First-principles data

- (100)-oriented Hf₃In₄ surface (P4/mbm, no. 127), 15.2 Å film: N12 E_vac − EF 3.5 eV
- AlMgNiPt (F-43m, no. 216): DFT (LDA) (remark: doubtful: it includes the strain energy of another functional's geometry) ΔEf -0.7 eV/atom
- (100)-oriented Ag₄Al₂La surface (I4/mmm, no. 139), 3.5 Å film: r2SCAN+SOC (remark: doubtful: it includes the strain energy of another functional's geometry) surface energy σ 1.2 J/m2
- (110)-oriented Ge₃Pt₂W surface (Pmc2₁, no. 26), 10.1 Å film: DFT (LDA) DOS near EF (about ±0.2 eV) 0.413 states/eV per atom
- NbS2F2 (P-1), sheet, 2 layers: HISS EA 3.2 eV
- Cu₃Sr₃Zn₈ (Immm, no. 71): hybrid DFT (HSE06) ΔEf -0.2 eV/atom
- Al₃Co₂Ti₃ (P-62m, no. 189), neutral antisite Ti on the Al sublattice, 24-atom cell, from the pure elements: DFT (LDA) (remark: doubtful: it includes the strain energy of another functional's geometry) E_f 1.4 eV
- CoTa₂ (I4/mcm, no. 140), Ga on the Ta site, 1 in 16: r2SCAN+rVV10 substitution energy 0.5 eV
- (11-20)-oriented CSn surface (R-3m, no. 166), 3.5 Å film: DFT (r2SCAN) surface energy σ 0.6 J/m2
- (110)-oriented Al₂CaZn₂ surface (P4/nmm, no. 129), 4.1 Å film: DFT-PBEsol E_vac − EF 3.7 eV
- Hf₃S₅Se₃Ti, neutral Se vacancy (site 1 of 3) in a sheet, 36-atom cell: HISS (remark: doubtful) E_vac − E_VBM 6.5 eV
- (100)-oriented PbSe₂Sn surface (P4/nmm, no. 129), 4.4 Å film: DFT-PBEsol theoretical smallest valence-to-conduction band gap at the same k-point 1.413 eV
- CaNNi (P4₂/mmc, no. 131), Cu on the Ni site, 1 in 8: DFT (LDA) (remark: doubtful) total spin moment per cell 0.653 μB
- Al₂GaP₆Sc₃ (C222, no. 21): DFT-PBEsol V/N 20 Å³ per atom
- rock-salt PY, S on the P site, 1 in 16: DFT (r2SCAN) DOS near EF (about ±0.4 eV) 0.109 states/eV per atom
- InTeZr (P4/nmm, no. 129), Se on the Te site, 1 in 8: r2SCAN+SOC DOS near EF (about ±0.4 eV) 0.516 states/eV per atom
- MgSc2In (Fm-3m), neutral Mg vacancy, 32-atom cell: DFT (r2SCAN) average outward displacement of the defect's nearest neighbors -0.108 Å, max. displacement of host atoms 0.108 Å
- AlGa₆N₇ (Cm, no. 8), neutral N self-interstitial, 28-atom cell: DFT (r2SCAN) max. displacement of host atoms 0.746 Å
- Bi₂FeO₆Ti (R3, no. 146), neutral O vacancy (4-fold site), 30-atom cell, from the pure elements: r2SCAN+rVV10 (remark: doubtful: it includes the strain energy of another functional's geometry) E_f 4.2 eV
- CMoNTi (P3, no. 143), neutral N vacancy, 36-atom cell: DFT (r2SCAN) DOS near EF (about ±0.4 eV) 0.386 states/eV per atom
- (110)-oriented CoH₆Rb₃ surface (Fm-3m, no. 225), 11.9 Å film: hybrid DFT (HSE06) theoretical smallest valence-to-conduction band gap at the same k-point 2.866 eV
- Cu₂Ir₃RhSc₆ (Cm, no. 8): DFT-PBEsol DOS near EF (about ±0.4 eV) 0.541 states/eV per atom, mixing enthalpy with respect to Cmmm Sc₃Ir₂Cu and Cmmm Sc₃Rh₂Cu -2.644 meV per atom
- monoclinic O₃W (P2₁/c, no. 14), Ga on the W site (site 1 of 2), 1 in 8: DFT (r2SCAN) theoretical width of the largest electronic gap close to EF 1.228 eV, theoretical gap between the highest occupied and lowest unoccupied levels 0.323 eV; vs experiment: undoped O3W (P21/c): band gap = 2.62 eV
- cubic Laves phase Co₂Ti, Nb on the Ti site, 1 in 8: optB88-vdW DOS near EF (about ±0.4 eV) 1.436 states/eV per atom